r2SCAN+U predicts that K2CuC2O6 [Fdd2] has an energy of formation of -1.7 eV/atom.